DFT results

Formula	Space group	Case	Functional	Surface energy [J/m^2]
Y₂Co₂In	Cmmm	(110) slab, Y-terminated, with Co beneath	r2SCAN	1.41
YInTeSe	R3m	(11-20) surface, ending in YInTeSe over YInTeSe	r2SCAN+rVV10	0.63
BaRuZn₂Ga	P4/mmm	(110) slab, terminated by half a layer of Zn, with BaRuGa beneath	r2SCAN	1.05
BaSr₂GaO₄F	I4/mcm	(112) slab, terminated by half a layer of Ba₂Sr₂O₂, with 2 O beneath	r2SCAN	1.04
SrNi₂Sb₂	I4/mmm	(103) slab, Ni-terminated, with Sb beneath	r2SCAN	0.55
Y3ZnN	Pm-3m	(110) surface, ending in half a plane of Y over YZnN	r2SCAN	1.24
ordered SbTe₀.₅Se₂.₅	Cmcm	(010) slab, terminated by 2 Se, with 2 Se and 2 Sb beneath	r2SCAN+rVV10	0.17
Ni₃Pt₄Sn	I4/mmm	(001) slab, terminated by half a layer of NiSn, with 2 Pt beneath	r2SCAN	1.52